DFT results

Calculations on a (101̄0)-oriented wurtzite CdTe surface (15.9-Å-thick slab) with PET-OMAD-S (machine-learned potential) yield a surface energy per unit area of 0.23 J m⁻².